Simulation summary

| Crystal | Space group | System | Method | Formation enthalpy [eV/atom] |
|---|---|---|---|---|
| AuTiSe3 | C2/m | nonmagnetic calculation | r2SCAN+rVV10 | -0.73 |
| CsTaS4 | Cm | - | HSE06 | -1.05 |